Computed values

## monoclinic ordered CsZnAs0.5P0.5 [C2/m]
LDA results
atomic volume: 28 A^3/atom